DFT results

r²SCAN+rVV10 run on hydroxylated α-cristobalite SiO2(101) (single silanols, 4.9 OH/nm²), reaction O-H* + SiHMe3 → O-SiMe3* + H2 (first ligand exchange), in-plane supercell area of 1.63 nm² (remark: not checked against measurements) finished: initial-state adsorption energy ΔE_ads (negative if energetically favourable) = -0.43 eV, overall reaction energy ΔE (isolated reactants → isolated products) = -1.37 eV, pre-desorption reaction energy E_rxn (vs. separated reactants) = -1.44 eV, desorption energy of the gaseous byproduct = 0.07 eV
HSE06-D3(BJ)//r²SCAN+rVV10 run on (2×1)-reconstructed Si0.5Ge0.5(100) surface with each dimer atom terminated by one chlorine atom, etch step (*Ge)(*Si)GeCl2 + H(g) → (*Si)GeHCl2 + *Ge• (H• breaking the Ge-Ge back bond; once the site has reacted with 1 Cl2), at a site with one Ge that starts bonded to Cl at 2.18, Cl at 2.27, Si at 2.44 and Ge at 2.52 Å, whose 2.52 Å bond breaks, 1.22 nm² cell (remark: not checked against measurements; includes the strain of a crowded layer; one random arrangement of the alloy) finished: binding energy of the reactant to the surface (negative if bound) = -0.03 eV, reaction energy from separated reactants to product at the most favorable site found = -1.87 eV
HSE06-D3(BJ)//r²SCAN+rVV10 with a ωB97M-V cluster correction run on β-Si3N4(0001) surface with 6.0 NH2 groups and 6.0 NH groups per nm², etch step (*N)2(*NH)SiBr + HF(g) → (*N)2(*NH)SiF + HBr(g) (HF replacing Br), simulation cell of 1.50 nm² (remark: not checked against measurements) finished: binding energy of the reactant to the surface (negative if bound) = -0.77 eV
r²SCAN+rVV10 run on Ge(100)-(2×1), with one Cl on each dimer atom, etch step (*Ge)2(*GeCl)GeCl + H2O(g) → (*Ge)2GeCl(OH) + *GeHCl (H2O breaking the Ge-Ge dimer bond), 1.28 nm² cell (remark: not checked against measurements) finished: binding energy of the reactant to the surface (negative if bound) = -0.59 eV
ωB97M-V//r²SCAN+rVV10 run on bare MgO(100), ligand transfer O* + PCl3 → O-PCl2* + Cl*, which hands Cl to a top Mg atom (originally bonded to 5 O), 1.41 nm² cell (remark: not checked against measurements) finished: initial-state adsorption energy E_ads (negative values indicate binding) = -1.54 eV, energy change from the separated reactants to the product = -1.11 eV
rev-vdW-DF2//r²SCAN+rVV10 run on otherwise H-saturated Si(001)(2×1) containing rebonded SB steps, reaction GeCl4(g) → GeCl3* + Cl* (dissociative adsorption) at the two atoms of the upper terrace's last dimer (bare Si and bare Si), A = 4.73 nm² per surface cell (remark: not checked against measurements) finished: binding energy before reaction (negative if bound) = -0.37 eV, energy change on going from the separated reactants to the product = -3.07 eV
HSE06-D3(BJ)//r²SCAN+rVV10 run on H-covered 4H-SiC(0001) with one adatom bound to each topmost Si, etch step (*C)3Si• + COF2(g) → (*C)3SiF + COF(g) (the dangling bond taking F from COF2), simulation cell of 0.98 nm² (remark: not checked against measurements; on the hexagonally stacked one of this polytype's two terraces) finished: binding energy of the reactant to the surface (negative if bound) = -0.16 eV, overall reaction energy (isolated reactants to isolated products) = -1.23 eV, energy change on forming the adsorbed products from the separated reactants = -1.39 eV, desorption energy E_des of the volatile product = 0.16 eV
ωB97M-V//r²SCAN+rVV10 run on β-phase ZrF4(-111), ligand transfer F* + SiCl3(CH3) → Cl* + SiFCl2(CH3), which hands Cl to a top Zr atom (originally bonded to 6 F), surface area of 1.80 nm² per cell (remark: not checked against measurements) finished: initial-state adsorption energy E_ads (negative values indicate binding) = -0.64 eV, overall reaction energy, separated reactants to separated products = -0.21 eV, energy of the adsorbed product state with respect to the separated reactants = -0.87 eV, desorption energy of the product molecule = 0.66 eV